Si(OH)3-Si(GeH3)3 SiGe cluster model with its Si-Si bond oxidized by peroxyacetic acid in aqueous solution, 3 additional explicit water molecules, 1 M etchant, stepwise oxidation
functional: B3LYP-D4/C-PCM
remark: this method missed its lab check
Gibbs free energy increase at 25 °C between the two points that define the ωB97M-V barrier: 72.9 kJ mol⁻¹

cleavage of the Si–Si bond in the Si cluster model SiH(SiH3)2-SiH3 by aqueous OH⁻, 2 additional explicit water molecules, 1 M etchant, associative mechanism
functional: B3LYP-D4/C-PCM
remark: this method missed its lab check
Gibbs free energy increase at 25 °C between the two points that define the ωB97M-V barrier: 69.5 kJ mol⁻¹

oxidation reaction of SiH2(OH)-GeH3 (cluster representation of SiGe) at its Si–Ge bond with the aqueous H2O2/F⁻ system, 1 mol dm⁻³ preassociated etchant, 3 further water molecules treated explicitly, oxidation in more than one elementary step
functional: B3LYP-D4/C-PCM
remark: this method missed its lab check; ωB97M-V's barriers for Ge and SiGe are far above those from measured etch rates
Gibbs free energy increase at 25 °C between the two points that define the ωB97M-V barrier: 58.4 kJ mol⁻¹

the aqueous cleavage of the Sn-O bond of Sn(OH)3-OGa(OH)2(H2O) (a cluster model of an oxide of In, Ga, Zn or Sn, such as IGZO or ITO) by H3PO4, 3 further explicit waters, etchant at 1 mol/L, a path on which the metal first binds the new group
functional: B3LYP-D4/C-PCM
remark: this method missed its lab check; a lower path may exist; the metal has fewer neighbors than in many solids, so may react far more easily than its film; the metal may hold too few waters; ωB97M-V's barriers on metals are below measured ones; forms with a further bridge, which can be much lower, were left out
Gibbs free energy increase at 25 °C between the two points that define the ωB97M-V barrier: 55.9 kJ mol⁻¹

the aqueous cleavage of the Si-Si bond of Si(SiH3)3-SiH3 (a cluster model of silicon) by OH⁻, 3 further explicit waters, etchant at 1 mol/L, associative path
functional: B3LYP-D4/C-PCM
remark: this method missed its lab check
Gibbs free energy increase at 25 °C between the two points that define the ωB97M-V barrier: 64.2 kJ mol⁻¹

neutral Sc–N bond hydrolysis in Sc(OH)F(H2O)–NHSc(OH)2(H2O) (ScN cluster model) in water, +3 explicit H2O, pure H2O, hydrolysis
functional: B3LYP-D4/C-PCM
remark: this method missed its lab check; the metal has fewer neighbors than in many solids, so may react far more easily than its film; the metal may hold too few waters; ωB97M-V's barriers on metals are below measured ones; forms with a further bridge, which can be much lower, were left out
Gibbs free energy increase at 25 °C between the two points that define the ωB97M-V barrier: 54.1 kJ mol⁻¹

neutral Al–N bond hydrolysis in AlCl2(H2O)–NHAl(OH)2(H2O) (AlN cluster model) in water, +3 explicit H2O, pure H2O, hydrolysis
functional: B3LYP-D4/C-PCM
remark: this method missed its lab check; the metal has fewer neighbors than in many solids, so may react far more easily than its film; the metal may hold too few waters; ωB97M-V's barriers on metals are below measured ones; forms with a further bridge, which can be much lower, were left out
Gibbs free energy increase at 25 °C between the two points that define the ωB97M-V barrier: 57.0 kJ mol⁻¹

NH3-assisted reaction of H2O with Si(SiH3)(OH)2-H (Si cluster model) that breaks the Si–H bond in aqueous solution, 3 additional explicit water molecules, 1 M etchant, associative mechanism
functional: B3LYP-D4/C-PCM
remark: this method missed its lab check
Gibbs free energy increase at 25 °C between the two points that define the ωB97M-V barrier: 72.8 kJ mol⁻¹

the aqueous cleavage of the Ti-N bond of TiF3-NHTi(OH)3 (a cluster model of the oxidised surface of a nitride of Ti) by HF with H3O⁺, 3 further explicit waters, etchant at 1 mol/L, its parts already together, a path on which the metal first binds the new group
functional: B3LYP-D4/C-PCM
remark: this method missed its lab check; the metal has fewer neighbors than in many solids, so may react far more easily than its film; the metal may hold too few waters; ωB97M-V's barriers on metals are below measured ones; forms with a further bridge, which can be much lower, were left out
Gibbs free energy increase at 25 °C between the two points that define the ωB97M-V barrier: 28.3 kJ mol⁻¹

the aqueous cleavage of the Si-O bond of Si(C2H5)(CH3)2-OSiH3 (a cluster model of a silylated oxide or low-k film) by F⁻, 3 further explicit waters, etchant at 1 mol/L, associative path
functional: B3LYP-D4/C-PCM
remark: this method missed its lab check
Gibbs free energy increase at 25 °C between the two points that define the ωB97M-V barrier: 102.0 kJ mol⁻¹

cleavage of the Al–P bond by HF in water for the AlCl2(H2O)-PH2 cluster model of AlP, 3 added explicit waters, c(etchant) = 1 mol/L, via initial addition of the new group to the metal
functional: B3LYP-D4/C-PCM
remark: this method missed its lab check; the metal has fewer neighbors than in many solids, so may react far more easily than its film; the metal may hold too few waters; ωB97M-V's barriers on metals are below measured ones
Gibbs free energy increase at 25 °C between the two points that define the ωB97M-V barrier: 50.8 kJ mol⁻¹

aqueous cleavage of the Hf-O bond of Hf(OH)3-OY(OH)2(H2O) (a cluster model of doped or mixed HfO2) by water, +3 explicit H2O, pure H2O, hydrolysis
functional: B3LYP-D4/C-PCM
remark: this method missed its lab check; the metal has fewer neighbors than in many solids, so may react far more easily than its film; the metal may hold too few waters; ωB97M-V's barriers on metals are below measured ones; forms with a further bridge, which can be much lower, were left out
Gibbs free energy increase at 25 °C between the two points that define the ωB97M-V barrier: 43.0 kJ mol⁻¹

cleavage of the Ga–N bond by HF in water for the Ga(NH2)2(NH3)-NHGa(NH2)2(NH3) cluster model of GaN, 3 added explicit waters, c(etchant) = 1 mol/L, via initial addition of the new group to the metal
functional: B3LYP-D4/C-PCM
remark: this method missed its lab check; the metal has fewer neighbors than in many solids, so may react far more easily than its film; the metal may hold too few waters; ωB97M-V's barriers on metals are below measured ones; forms with a further bridge, which can be much lower, were left out
Gibbs free energy increase at 25 °C between the two points that define the ωB97M-V barrier: 73.6 kJ mol⁻¹

acid-promoted Ga-O bond hydrolysis of Ga(OH)2(H2O)-OSi(OH)3 by H3O⁺ in aqueous solution (cluster model of Ga silicate), explicit solvation by 3 extra waters, 1 molar etchant, hydrolytic mechanism
functional: B3LYP-D4/C-PCM
remark: this method missed its lab check; the metal has fewer neighbors than in many solids, so may react far more easily than its film; the metal may hold too few waters; ωB97M-V's barriers on metals are below measured ones; forms with a further bridge, which can be much lower, were left out
Gibbs free energy increase at 25 °C between the two points that define the ωB97M-V barrier: 27.6 kJ mol⁻¹

cleavage of the Si–O bond by H3PO4 in water for the Si(OH)F2-OSiH3 cluster model of SiO2, +1 explicit H2O, [etchant] = 1 M, associative route
functional: B3LYP-D4/C-PCM
remark: this method missed its lab check
Gibbs free energy increase at 25 °C between the two points that define the ωB97M-V barrier: 49.4 kJ mol⁻¹

the aqueous cleavage of the Si-O bond of Si(CH3)2(OH)-OSi(OH)3 (a cluster model of a low-k organosilicate) by water (helped by NH3), 3 further explicit waters, etchant at 1 mol/L, associative path
functional: B3LYP-D4/C-PCM
remark: this method missed its lab check
Gibbs free energy increase at 25 °C between the two points that define the ωB97M-V barrier: 87.7 kJ mol⁻¹

aqueous cleavage of the Si-O bond of Si(OH)3-OPO(OH)2 (a cluster model of phosphosilicate glass) by HO2⁻ (keeping its O-O bond), 3 additional explicit water molecules, 1 M etchant, associative mechanism
functional: B3LYP-D4/C-PCM
remark: this method missed its lab check
Gibbs free energy increase at 25 °C between the two points that define the ωB97M-V barrier: 71.7 kJ mol⁻¹

Si–O bond cleavage in SiF3-OSi(OH)3 (a cluster model of SiO2) by OH⁻ in aqueous solution, 4 additional explicit water molecules, 1 M etchant, associative mechanism
functional: B3LYP-D4/C-PCM
remark: this method missed its lab check
Gibbs free energy increase at 25 °C between the two points that define the ωB97M-V barrier: 66.2 kJ mol⁻¹

HF-mediated Ge-H bond rupture of GeH3-H with H3O⁺, in water, with 3 extra waters treated explicitly, 1 mol L⁻¹ preassembled etchant, direct pathway involving no adduct
functional: B3LYP-D4/C-PCM
remark: this method missed its lab check; ωB97M-V's barriers for Ge and SiGe are far above those from measured etch rates
Gibbs free energy increase at 25 °C between the two points that define the ωB97M-V barrier: 132.2 kJ mol⁻¹

aqueous-phase scission of the Si-O linkage by HF in the Si(CH3)(OH)2-OSiH3 cluster representing a low-κ SiCOH dielectric, +1 explicit H2O, [etchant] = 1 M, associative route
functional: B3LYP-D4/C-PCM
remark: this method missed its lab check
Gibbs free energy increase at 25 °C between the two points that define the ωB97M-V barrier: 97.6 kJ mol⁻¹

the aqueous cleavage of the Si-O bond of Si(OSiH3)(CH3)2-OSiH3 (a cluster model of a low-k organosilicate) by OH⁻ with N(CH3)4⁺, 3 further explicit waters, etchant at 1 mol/L, its parts already together, associative path
functional: B3LYP-D4/C-PCM
remark: this method missed its lab check
Gibbs free energy increase at 25 °C between the two points that define the ωB97M-V barrier: 69.5 kJ mol⁻¹

aqueous cleavage of the Ge-Ge bond of Ge(OGeH3)3-GeH3 (a cluster model of germanium under its native oxide) by F⁻, 3 additional explicit water molecules, 1 M etchant, associative mechanism
functional: B3LYP-D4/C-PCM
remark: this method missed its lab check; rough, as its top isn't a saddle; ωB97M-V's barriers for Ge and SiGe are far above those from measured etch rates
Gibbs free energy increase at 25 °C between the two points that define the ωB97M-V barrier: 155.8 kJ mol⁻¹

aqueous oxidation of the Ge-Ge bond of GeH3-GeH3 (a cluster model of germanium) by H2SO5, 3 extra explicit H2O, preassociated etchant at 1 mol/L, concerted oxidation
functional: B3LYP-D4/C-PCM
remark: this method missed its lab check; B3LYP-D4 and ωB97M-V disagree, so the saddle may be misplaced; ωB97M-V's barriers for Ge and SiGe are far above those from measured etch rates
Gibbs free energy increase at 25 °C between the two points that define the ωB97M-V barrier: 117.9 kJ mol⁻¹

aqueous Si–H oxidation of SiH(OH)2-H with peracetic acid as the oxidant, 3 additional explicit water molecules, 1 M etchant, stepwise oxidation
functional: B3LYP-D4/C-PCM
remark: this method missed its lab check
Gibbs free energy increase at 25 °C between the two points that define the ωB97M-V barrier: 77.4 kJ mol⁻¹

the aqueous cleavage of the Si-N bond of SiF3-NHSi(NH2)3 (a cluster model of silicon nitride) by water (helped by H3PO4), 3 further explicit waters, etchant at 1 mol/L, associative path
functional: B3LYP-D4/C-PCM
remark: this method missed its lab check; ωB97M-V's Si-N barriers are far below those from measured etch rates
Gibbs free energy increase at 25 °C between the two points that define the ωB97M-V barrier: 22.6 kJ mol⁻¹

aqueous cleavage of the Ge-O bond of GeH(GeH3)2-OH (a cluster model of germanium) by acid hydrolysis with H3O⁺, 3 additional explicit water molecules, 1 M etchant, associative mechanism
functional: B3LYP-D4/C-PCM
remark: this method missed its lab check; rough, as its top isn't a saddle
Gibbs free energy increase at 25 °C between the two points that define the ωB97M-V barrier: 25.7 kJ mol⁻¹

aqueous reaction of H3PO4 with SiF3–NHSiH3 (a molecular model of silicon nitride) to cleave the Si–N linkage, 2 additional explicit water molecules, 1 M etchant, associative mechanism
functional: B3LYP-D4/C-PCM
remark: this method missed its lab check; rough, as its top isn't a saddle; ωB97M-V's Si-N barriers are far below those from measured etch rates
Gibbs free energy increase at 25 °C between the two points that define the ωB97M-V barrier: 38.8 kJ mol⁻¹